Relaxed structures from a DFT study of an N vacancy near the interface of amorphous Al2O3 on amorphous Si3N4

They can include metastable forms and reference structures, such as a clean host or a free molecule. Learned potentials proposed many of the starting structures, and made any amorphous part.

A periodic cell (Al104N143O156Si108, charge +2, net moment 1 μB), relaxed in HSE06:
511
Lattice="11 11 0 -11 11 0 0 0 22.616" pbc="T T T"
Si 0.878 6.176 0.147
Si 0.829 17.23 0.148
Si -5.15 12.136 0.204
Si 5.715 12.127 0.24
N -4.364 13.674 0.195
O 0.053 15.773 0.218
O 0.098 4.727 0.251
N 4.525 4.816 0.271
N 6.492 13.652 0.277
N 4.466 15.864 0.308
N -0.302 1.925 0.436
N -0.262 12.921 0.373
O 0.075 7.532 0.526
N 0.192 10.241 0.462
O -0.054 18.543 0.532
N 0.059 21.243 0.459
Si -0.82 8.879 0.722
Al -9.034 9.893 0.73
Si -4.992 15.188 0.738
Si -0.931 19.903 0.726
N 2.277 3.204 0.78
N 2.208 14.277 0.825
Si 5.926 15.2 0.8
Al 2.071 9.971 0.875
Al -2.247 13.369 0.936
Al -2.197 2.385 0.994
O -2.309 11.548 1.103
O 8.447 11.607 1.128
Si -7.832 12.723 1.06
Si 3.083 12.829 1.132
N 2.196 6.014 1.199
N 2.139 17.074 1.19
Si 3.147 4.586 1.284
N -4.079 9.159 1.345
N -9.053 11.609 1.289
Si 3.094 15.675 1.323
Si 3.346 7.257 1.365
Si 3.264 18.349 1.399
Si 0.298 0.661 1.525
N 6.684 9.237 1.458
Si 0.171 11.664 1.516
N -2.265 6.049 1.69
N 1.911 11.682 1.695
N -2.23 17.018 1.656
N 5.856 11.37 1.835
N -4.856 11.623 1.793
N -8.566 8.701 2.017
N 2.781 8.733 2.012
Si -3.459 10.699 1.964
Si 7.458 10.741 2.083
N -1.449 8.947 2.278
N -4.55 15.609 2.331
N -1.651 20.03 2.251
N -4.604 4.679 2.36
N 4.711 6.879 2.358
N -6.327 7.053 2.35
Si -5.179 8.404 2.469
N -6.968 12.842 2.538
N 4.08 13.124 2.517
Si -2.411 7.52 2.619
Si -2.29 18.434 2.642
N -2.199 3.157 2.694
Si -2.885 4.741 2.691
Si 5.764 8.238 2.689
N -2.143 14.146 2.666
Si -2.839 15.714 2.655
N 3.676 4.434 2.971
N -6.217 9.649 3.034
Si -6.045 11.424 3.004
N 3.628 15.631 3.026
N -0.107 0.324 3.149
N -0.105 11.305 3.143
Si 4.791 11.732 3.14
Si 5.114 5.353 3.17
Si 5.101 16.551 3.187
N 7.127 7.452 3.339
N -3.978 7.559 3.325
Si -7.848 9.337 3.441
Si 3.616 9.118 3.459
Si -1.294 10.104 3.593
Si 9.678 10.144 3.605
N -2.895 10.764 3.617
N 8.079 10.823 3.679
Si 1.519 11.756 3.73
Si -7.65 13.894 3.718
N 3.313 10.872 3.773
Si 3.369 14.097 3.758
N -8.225 10.966 3.904
N 1.656 2.521 3.966
N 1.764 13.463 3.956
N -1.388 18.206 4.007
N 0.325 4.97 4.144
N -1.76 7.179 4.144
Si -9.71 11.856 4.091
N 0.394 15.858 4.099
Si -2.1 14.091 4.425
N -2.546 15.977 4.425
Si -2.132 3.121 4.453
N -2.58 4.929 4.472
N -5.37 11.711 4.532
N 5.655 11.727 4.558
Si -0.911 5.83 4.722
Si -3.699 6.531 4.688
Si -0.78 16.793 4.674
Si -3.747 17.382 4.718
N -5.263 5.714 4.784
N -5.288 16.61 4.78
Si 0.701 3.606 4.977
Si -3.759 11.445 4.951
Si 7.255 11.472 5.047
Si 0.748 14.505 4.964
N -8.231 8.813 5.107
N 3.015 8.767 5.064
N -0.913 9.464 5.128
N -0.965 20.505 5.16
N -3.289 13.19 5.268
N 7.696 13.208 5.316
N -6.981 13.771 5.334
N 4.089 13.846 5.343
N 1.348 11.071 5.377
N -0.755 2.797 5.499
Si 2.929 10.466 5.495
N -0.738 13.792 5.488
Si -8.301 10.506 5.591
Si -1.612 18.948 5.56
Si -1.714 8.022 5.706
N -9.855 11.263 5.715
Si -6.101 12.376 5.882
Si 4.946 12.453 5.929
N -3.314 18.464 5.959
N -3.413 7.499 6.052
N -0.735 6.714 6.213
Si 0.029 10.404 6.218
N -0.697 17.66 6.192
N -3.725 10.336 6.321
Si 5.234 5.488 6.426
N 7.211 10.3 6.359
Si 5.246 16.576 6.41
Si -0.131 21.42 6.378
N 1.505 3.74 6.508
Si 3.048 7.81 6.465
N 1.541 14.707 6.494
Si 2.976 18.852 6.479
N -7.183 11.277 6.606
N 3.879 11.313 6.599
Si 3.171 3.425 6.687
N 4.709 7.201 6.728
N -6.349 7.272 6.728
Si 3.214 14.475 6.701
Si -3.792 13.879 6.796
Si 7.219 13.945 6.835
N 3.814 4.931 7.043
N -1.118 11.489 6.957
N 3.827 15.99 7.042
Si 7.225 8.641 7.081
Si -3.822 8.718 7.111
N 9.729 11.513 7.052
Si -0.944 2.175 7.178
N 1.905 6.731 7.185
N -4.938 12.628 7.154
N 6.105 12.656 7.193
Si -0.915 13.159 7.153
N -4.679 15.357 7.248
N 1.873 17.744 7.235
N 6.309 15.407 7.265
Si 0.223 6.514 7.545
N 0.544 9.429 7.535
Si -2.512 10.701 7.474
N -2.127 8.978 7.574
Si 8.37 10.685 7.57
Si 0.199 17.5 7.574
N 0.457 20.424 7.63
N 8.809 8.995 7.675
N -2.344 2.905 7.838
N -7.8 8.996 7.84
N 3.268 8.979 7.799
N -2.346 13.832 7.806
Si 0.891 3.932 8.137
N -7.495 13.514 8.119
N 3.554 13.539 8.111
Si 0.914 14.921 8.121
Si 2.968 5.825 8.228
Si -6.427 8.026 8.248
Si 4.613 7.977 8.245
Si -7.452 11.821 8.212
Si 3.567 11.846 8.207
Si 2.971 16.855 8.243
N 0.274 2.384 8.475
N -0.278 5.096 8.457
Si -0.748 8.881 8.55
N 0.292 13.378 8.457
N -0.275 16.061 8.457
N 6.237 8.402 8.559
N -4.805 8.481 8.575
Si -9.161 9.653 8.64
Si 1.895 9.651 8.585
Si -0.82 19.851 8.631
N -8.932 11.319 8.828
N 2.08 11.327 8.771
Si -4.692 12.08 8.78
Si 6.292 12.127 8.842
N -0.221 7.399 8.941
N -3.306 11.032 8.977
Si -4.938 15.034 9.027
Si 6.063 15.089 9.038
N 2.185 15.597 9.05
N -0.315 18.35 8.968
N 2.171 4.598 9.065
N 7.629 11.048 9.07
N -6.19 11.456 9.347
N 3.849 6.871 9.375
N 4.795 11.486 9.369
N 3.848 17.902 9.395
Si -2.687 3.263 9.496
N -4.266 13.518 9.543
Si -2.681 14.222 9.466
Si 3.28 3.42 9.587
N -3.471 4.827 9.595
N 6.722 13.57 9.576
Si 3.299 14.434 9.587
N -3.474 15.786 9.575
Si 1.204 1.536 9.684
Si 1.221 12.53 9.662
Si -0.386 6.071 9.932
N -1.034 9.81 9.899
Si -0.391 17.011 9.948
N -6.307 15.293 9.994
N 4.69 15.327 10.004
N -1.067 20.785 9.983
N 1.657 9.161 10.222
Si 6.227 8.428 10.295
Si -4.79 8.461 10.307
N 1.619 20.145 10.272
Si -2.566 10.329 10.393
Si 8.404 10.324 10.452
N 2.356 2.449 10.632
N 2.374 13.44 10.609
Al -7.91 8.127 10.71
Al 3.098 8.113 10.681
N -1.638 3.075 10.837
O 6.325 6.736 10.836
O -4.677 6.773 10.843
N 4.729 9.098 10.816
N -1.619 14.066 10.802
Si -3.298 5.779 10.897
O -1.769 6.273 10.868
N -6.279 9.116 10.873
Si 0.338 10.04 10.916
Si 4.605 10.842 10.935
Si -6.394 10.864 10.933
Si -3.316 16.72 10.894
O -1.761 17.148 10.918
N 0.288 0.836 10.978
Al 4.589 5.795 11.034
N 0.315 11.829 10.961
Si 0.318 21.047 10.966
O 0.724 5.921 11.065
Al 4.597 16.82 11.05
O 0.743 16.907 11.062
N 7.496 9.044 11.214
N -3.491 9.072 11.186
Si -1.124 12.597 11.549
Si -1.144 1.6 11.576
N -2.31 11.428 11.64
N 8.675 11.426 11.689
O 3.455 6.899 11.929
O -7.72 11.117 11.925
O 3.277 11.1 11.921
O 3.457 17.908 11.953
N 5.692 11.426 12.122
N -5.303 11.451 12.108
Al -8.339 12.764 12.319
Al 2.665 12.755 12.299
Al -1.768 3.995 12.442
O -3.292 5.022 12.437
O -0.016 9.545 12.368
Al -1.75 15.006 12.401
O -3.323 15.967 12.434
O 0.002 20.589 12.438
O 4.968 5.168 12.801
Al 0.944 5.797 12.762
O 4.988 16.169 12.807
Al 0.953 16.804 12.766
Al -3.623 11.31 12.857
Al 7.363 11.306 12.897
Al -3.688 8.475 12.966
Al 7.302 8.464 12.988
O -7.003 13.768 13.095
O 3.996 13.766 13.081
O -1.181 2.324 13.196
O -1.162 13.325 13.165
O -0.428 4.708 13.263
O 2.001 15.448 13.35
O -0.421 15.709 13.251
O 1.992 4.442 13.354
Al -6.257 10.245 13.368
Al 4.739 10.238 13.388
Al -5.637 12.756 13.427
Al 5.35 12.751 13.429
Al 4.305 7.247 13.469
O 6.167 7.236 13.472
Al -6.688 7.273 13.486
O -4.828 7.254 13.475
O 1.43 1.708 13.72
O 1.143 7.181 13.714
Al -1.055 9.72 13.671
O 1.44 12.707 13.699
O 1.136 18.189 13.724
Al -1.07 20.734 13.715
Al -4.493 5.505 13.82
O -2.117 8.27 13.798
Al -4.504 16.487 13.809
O -2.125 19.276 13.817
Al 0.634 3.368 13.925
Al 3.684 4.403 13.941
O -7.065 8.876 13.928
O 3.932 8.855 13.898
O 6.613 9.85 13.904
O -4.375 9.86 13.876
O -3.899 12.778 13.903
O 7.081 12.78 13.924
Al 0.642 14.367 13.907
Al 3.694 15.41 13.934
O -2.243 10.905 14.229
O 8.735 10.91 14.268
O -6.509 11.584 14.474
O 4.483 11.581 14.483
O 3.819 6.165 14.782
O 0.285 9.86 14.846
Al -2.194 12.71 14.818
Al 8.792 12.714 14.847
O 3.819 17.176 14.78
O 0.262 20.869 14.902
Al 0.879 8.194 15.013
Al 0.995 11.532 15.029
Al 0.873 19.205 15.023
O -3.138 5.975 15.095
Al -10.018 11.541 15.062
O -5.051 15.274 15.149
O -3.146 16.971 15.089
O 5.961 15.291 15.163
Al -2.184 7.429 15.396
Al -2.193 18.424 15.407
O -2.264 3.42 15.504
Al -3.532 10.26 15.539
O -2.257 14.425 15.477
Al 7.45 10.264 15.562
O -0.516 1.26 15.733
O 0.541 3.567 15.702
O 3.375 3.681 15.667
O -0.495 12.252 15.703
O 0.552 14.579 15.684
O 3.389 14.69 15.658
O -0.477 7.397 15.961
O -0.484 18.4 15.965
O -8.678 11.132 16.118
O 2.321 11.127 16.103
Al -3.536 4.579 16.198
Al 3.092 6.759 16.238
O 2.194 8.28 16.191
Al -6.75 11.247 16.188
Al 4.24 11.262 16.2
Al -3.545 15.567 16.176
Al 3.096 17.77 16.238
O 2.177 19.281 16.213
O -2.904 8.769 16.333
O 8.082 8.768 16.347
O -4.972 10.675 16.443
O -2.839 11.864 16.409
O 8.141 11.866 16.438
O 6.013 10.68 16.469
Al -6.062 14.453 16.495
Al 4.948 14.47 16.503
O 1.743 5.684 16.602
Al -0.941 14.588 16.63
O 1.754 16.686 16.621
Al -0.946 3.563 16.665
Al 1.962 3.933 16.697
Al 1.974 14.932 16.687
O -6.119 12.751 16.877
O 4.87 12.765 16.883
Al 0.15 6.281 17.183
Al 0.162 17.292 17.179
Al -8.695 9.722 17.277
Al 2.305 9.717 17.256
Al -1.104 11.813 17.343
Al -4.387 12.291 17.273
Al 6.596 12.307 17.297
O -4.18 14.182 17.348
O -1.234 16.199 17.343
O -1.235 5.181 17.351
Al 9.868 11.812 17.372
O 6.803 14.191 17.373
O -4.213 5.671 17.585
O -7.037 10.108 17.59
O 3.948 10.125 17.604
O -4.227 16.671 17.57
O 4.127 6.821 17.665
O 4.142 17.828 17.651
O -1.409 13.498 17.945
O -1.45 2.49 17.991
O -1.488 10.202 18.07
O 9.482 10.211 18.119
O -6.456 15.14 18.09
O 4.535 15.159 18.096
Al -5.169 6.967 18.238
Al 5.821 6.966 18.241
Al -2.823 8.947 18.221
Al 8.153 8.962 18.218
O 1.465 3.425 18.323
O -4.651 8.603 18.314
O 6.329 8.611 18.337
O 1.498 14.412 18.308
O 0.432 0.81 18.376
O 0.453 11.801 18.385
O 1.289 9.261 18.576
Al -5.597 10.102 18.62
Al 5.378 10.112 18.639
O 1.284 20.283 18.608
Al -4.7 15.303 18.723
O 0.786 6.426 18.807
O -2.049 7.446 18.845
O -4.295 11.375 18.83
Al 6.285 15.321 18.758
O 0.746 17.459 18.817
O 6.677 11.391 18.859
O -2.102 18.471 18.862
Al 3.617 6.244 19.306
Al -0.072 10.267 19.26
Al 3.632 17.249 19.288
Al -0.068 21.303 19.305
Al 1.441 1.914 19.424
Al -1.853 5.765 19.395
Al 1.459 12.922 19.416
Al -1.828 16.781 19.365
Al -1.844 3.158 19.545
Al -1.804 14.162 19.494
O -3.125 4.471 19.632
Al -7.002 14.375 19.649
Al 3.976 14.394 19.644
O -3.101 15.473 19.596
O -7.768 12.8 19.71
O 3.247 12.806 19.714
O -0.697 4.466 19.794
O -5.667 6.171 19.849
Al 1.233 7.815 19.841
O -0.677 15.476 19.765
Al 1.068 4.796 19.913
O 5.326 6.182 19.858
Al 1.071 15.835 19.922
Al 1.224 18.844 19.86
O 2.921 4.795 19.969
O 3.035 7.752 19.992
O 2.908 15.822 19.966
O 3.04 18.745 19.974
O -3.036 9.43 20.133
O 7.907 9.465 20.202
O -6.492 10.172 20.157
O 4.474 10.177 20.179
O -5.313 14.429 20.188
O 5.654 14.432 20.214
Al -3.11 11.29 20.283
Al 7.857 11.32 20.307
O -2.882 13.085 20.337
O -0.155 8.78 20.405
O 8.064 13.1 20.412
O -0.197 19.8 20.431
O -1.226 11.232 20.459
O 9.737 11.272 20.488
Al -1.8 8.173 20.618
Al -1.844 19.183 20.629
O -9.637 11.523 20.701
O 1.406 11.555 20.735
O 1.007 3.132 20.929
O 1.03 14.176 20.922
Al -7.688 11.35 20.954
Al 3.282 11.362 20.965
O -1.959 6.447 21.114
O -1.922 17.451 21.089
O 1.116 6.292 21.156
Al -6.927 8.711 21.161
Al 4.048 8.712 21.189
Al -3.778 14.407 21.191
O 1.099 17.351 21.164
Al 7.148 14.403 21.274
O -5.119 8.097 21.493
O 5.863 8.109 21.51
Al -0.091 0.529 21.71
Al -0.076 11.495 21.687
Al 5.314 6.313 21.815
O -4.237 11.081 21.783
O 6.634 11.088 21.828
Al -5.72 6.345 21.862
O -8.164 9.773 21.866
O 2.878 9.808 21.971
Al -3.925 9.247 22.127
Al 7.011 9.29 22.082
O -4.224 5.237 22.228
O -4.164 16.266 22.21
O -2.288 3.73 22.342
O -2.087 8.791 22.297
O -2.212 14.726 22.261
O 3.877 7.382 22.43
N -6.803 12.189 22.403
O -2.24 19.743 22.351
O -7.144 7.456 22.467
N 4.053 12.211 22.475
Al -2.269 16.471 22.514
Si 0.773 3.247 22.583
Al -2.353 5.493 22.553
Si 0.741 14.29 22.56
